Computed values

## amorphous SiO2 with 4.1 OH per nm², C atom (in a molecule with no bond to the surface; bonded to 2 H and 2 C; C-C 1.48 to 1.52 Å) of intact adsorbed butanal, coverage 0.69 per nm²
HSE06 ΔSCF on r2SCAN+rVV10 geometries results
remark: not checked against measurements; one small patch, and a learned potential made the glass; the surface is metastable, as it has a lower form; at best metastable, as a reacted form is lower
core-level C 1s binding-energy shift (relative to C bonded to 2 H and 2 C in gaseous butanal, 1.50 and 1.52 Å from its heavy neighbours): -0.27 eV

## bare Ru(0001), C atom (bonded to 2 H and 2 C; one of 2 alike) of intact adsorbed BuSH, coverage 0.99 per nm²
RPBE ΔSCF on r2SCAN+rVV10 geometries results
remark: not checked against measurements; at best metastable, as a reacted form is lower; the hole is probably overscreened in this small cell
core-level C 1s binding-energy shift (relative to C bonded to 2 H and 2 C in gaseous BuSH, 1.52 and 1.53 Å from its heavy neighbours, after adding the adsorbate-free surface's work function): -0.83 eV

## clean α-Al2O3(0001) surface, C atom (bonded to N and 3 C; one of 2 alike) of intact adsorbed SiH2(NHtBu)2, adsorbed at an areal density of 0.73/nm²
r2SCAN ΔSCF on r2SCAN+rVV10 geometries results
remark: not checked against measurements; partly dissociated, with a bond stretched by over 18%; a bond of the surface opens
core-level C 1s binding-energy shift (relative to C bonded to N and 3 C in gaseous SiH2(NHtBu)2): -0.27 eV
initial-state part of the C 1s shift (relative to C bonded to N and 3 C in gaseous SiH2(NHtBu)2): 0.52 eV
final-state (screening) part of the C 1s shift (relative to C bonded to N and 3 C in gaseous SiH2(NHtBu)2): -0.79 eV

## a-Si3N4 surface at coverages of 4.3 nm⁻² for NH2 and 4.3 nm⁻² for NH, C atom (in C9H10O2Ru; bonded to O and Ru) of reacted RuCpEt(CO)2 (inserted into a surface Si-N bond), adsorbed at an areal density of 0.86/nm²
PBEsol ΔSCF on r2SCAN+rVV10 geometries results
remark: not checked against measurements; one small patch, and a learned potential made the glass; the surface is metastable, as it has a lower form; other products may be lower
core-level C 1s binding-energy shift (relative to C bonded to O and Ru in gaseous RuCpEt(CO)2): -2.64 eV

## F–Si(100)(2×1) with one Si–F bond per dimer atom, C atom (in C5H13AlO; bonded to 3 H and Al; one of 2 alike) of reacted AlMe2(OiPr) (turned into C5H13AlFO (with F from the slab, on Si)), adsorbed at an areal density of 0.85/nm²
PBEsol ΔSCF on r2SCAN+rVV10 geometries results
remark: not checked against measurements; other products may be lower
chemical shift of the carbon 1s binding energy relative to carbon bound to 3 H and Al in dimethylaluminium isopropoxide vapour: -0.81 eV

## C (Fd-3m), Ge on C's site next to O on C's site, charge 0, atom: C with 3 C at 1.48 to 1.57 Å and 1 Ge at 2.27 Å, 2.2 Å from the defect
PBEsol ΔSCF on r2SCAN geometries results
remark: such values missed their lab check
C 1s binding energy shift with respect to the pristine bulk: -2.40 eV

## clean TiN(100) surface, C atom (bonded to 3 C and Ru; one of 2 alike) of intact adsorbed tricarbonyl(2,3-dimethylbutadiene)ruthenium, adsorbed at an areal density of 0.86/nm²
r2SCAN ΔSCF on r2SCAN+rVV10 geometries results
remark: not checked against measurements; a charge-transfer final state, so the main line may lie higher
core-level C 1s binding-energy shift (relative to C bonded to 3 C and Ru in gaseous Ru(dmbd)(CO)3, after adding the adsorbate-free surface's work function): -2.85 eV
final-state (screening) part of the C 1s shift (relative to C bonded to 3 C and Ru in gaseous Ru(dmbd)(CO)3, after adding the adsorbate-free surface's work function): -1.95 eV

## bare Mo(110), C atom (bonded to 2 N, and to 3 Mo of the surface) of intact adsorbed 1,3-dimethylimidazol-2-ylidene, coverage 0.89 per nm²
PBEsol ΔSCF on r2SCAN+rVV10 geometries results
remark: not checked against measurements
core-level C 1s binding-energy shift (relative to C bonded to 2 N in gaseous IMe, after adding the adsorbate-free surface's work function): -0.40 eV

## bare Rh(111) slab, C atom (bonded to 2 O and C) of intact adsorbed acetic acid, adsorbed at an areal density of 1.01/nm²
RPBE ΔSCF on r2SCAN+rVV10 geometries results
remark: not checked against measurements
C 1s CLS (reference: C bonded to 2 O and C in AcOH gas, adsorbate-free surface WF added): -2.54 eV

## hydroxylated anatase TiO2 (001) facet with 4.7 singly coordinated OH groups per nm², C atom (bonded to 3 H and Si; one of 3 alike) of intact adsorbed SiMe3(NMe2), adsorbed at an areal density of 0.78/nm²
HSE06 ΔSCF on r2SCAN+rVV10 geometries results
remark: not checked against measurements; the real surface's full reconstruction is left out; at best metastable, as a reacted form is lower
shift in carbon 1s binding energy from its value for C bonded to 3 H and one Si in N,N-dimethyltrimethylsilylamine vapour: -0.38 eV

## bare W(110) slab, C atom (in C3H9Si; bonded to 3 H and Si, and to W of the surface; one of 2 alike) of reacted SiHMe3 (split into C3H9Si (on W) and H (on W)), adsorbed at an areal density of 0.88/nm²
PBEsol ΔSCF on r2SCAN+rVV10 geometries results
remark: not checked against measurements; other products may be lower
core-level C 1s binding-energy shift (relative to C bonded to 3 H and Si in gaseous SiHMe3, after adding the adsorbate-free surface's work function): -1.13 eV

## bare Cu(111), C atom (in C8H8O2Ru; bonded to O and Ru, and to Cu of the surface; one of 2 alike) of reacted tricarbonyl(1,3-cyclohexadiene)ruthenium (split into C8H8O2Ru (on Cu) and CO (on Cu)), coverage 1.14 per nm²
PBEsol ΔSCF on r2SCAN+rVV10 geometries results
remark: not checked against measurements; other products may be lower
core-level C 1s binding-energy shift (relative to C bonded to O and Ru in gaseous Ru(chd)(CO)3, after adding the adsorbate-free surface's work function): -1.95 eV

## (-111)-oriented monoclinic HfO2 after surface hydroxylation (2.3 × 10¹⁴ terminal and 2.3 × 10¹⁴ bridging OH groups/cm²), C atom (in C9H24HfN3O3; bonded to 3 H and N; one of 3 alike) of the adsorbed product of the step O-Hf(NEtMe)3* + O3 → O-Hf(NEtMe)2(NMeCHMe-OOOH)* (earlier: Hf(NEtMe)4 binds at O-H and loses NEtMe as HNEtMe), adsorbed at an areal density of 0.76/nm²
HSE06 ΔSCF on r2SCAN+rVV10 geometries results
remark: not checked against measurements; the product may have lower forms
C 1s core-electron binding energy (CEBE) relative to that of C with 3 H and one N as bonded neighbors in the free TEMAH molecule: 0.08 eV

## bare a-InGaZnO4, C atom (bonded to H and 2 C; one of 6 alike) of intact adsorbed MgCp2, adsorbed at an areal density of 0.86/nm²
HSE06 ΔSCF on r2SCAN+rVV10 geometries results
remark: not checked against measurements; one small patch, and a learned potential made the glass; partly dissociated, with a bond stretched by over 18%; at best metastable, as a reacted form is lower
C 1s core-level shift with respect to C bound to H, 2 C and Mg in gas-phase magnesocene: -0.41 eV

## bare Ir(111) slab, C atom (in CHO; bonded to H and O, and to Ir of the surface) of reacted HCHO (split into CHO (on Ir) and H (on Ir)), adsorbed at an areal density of 0.98/nm²
r2SCAN ΔSCF on r2SCAN+rVV10 geometries results
remark: not checked against measurements; other products may be lower
C 1s binding energy plus the adsorbate-free surface's work function, minus the 1s binding energy of C bonded to 2 H and O in gaseous HCHO: -3.89 eV
initial-state part of the C 1s shift (relative to C bonded to 2 H and O in gaseous HCHO, after adding the adsorbate-free surface's work function): 1.08 eV
final-state (screening) part of the C 1s shift (relative to C bonded to 2 H and O in gaseous HCHO, after adding the adsorbate-free surface's work function): -4.97 eV

## SiO2 on 4H-SiC(11-20), C atom (bonded to 4 Si at 1.86 to 1.88 Å; 3.1 Å from the defect's centre; 5.3 Å into the 4H-SiC from the interface) at a C vacancy (charge 0; 3.8 Å into the 4H-SiC from the interface) in a stack
PBEsol ΔSCF on HSE06 geometries results
remark: atoms' shifts narrowly missed their lab check; one small model of the interface
C 1s CLS vs. the mean BE inside defect-free 4H-SiC: -0.12 eV
initial-state contribution to the C 1s core-level shift relative to the mean line position inside defect-free 4H-SiC: -0.07 eV
final-state contribution to the C 1s core-level shift relative to the mean line inside defect-free 4H-SiC: -0.05 eV